Calculated properties

orthorhombic TiVTa2Si4 (Pmm2) (sheared by +2.25% between the [010] and [001] axes) was studied in r2SCAN, where its average nearest-neighbor distance equals 2.573 Å, its shortest V–neighbor distance in the first coordination shell equals 2.534 Å and its maximum first-shell V–neighbour separation r_max equals 3.061 Å.

Within MACE-MPA-0 (machine-learned potential), rhombohedral Al2GaInO6 (R3) (biaxially strained by -1.2% in the (0001) plane) is found to have an average volume per atom of 10 Å^3/atom.

Within LDA, rhombohedral YSc4N5 (R-3m) is found to have an average volume per atom of 12 Å^3/atom.

Within r2SCAN, trigonal InSc5N6 (P-3m1) is found to have a lowest optical-branch frequency at the BZ center (negative for an imaginary mode) of 92.70 cm-1.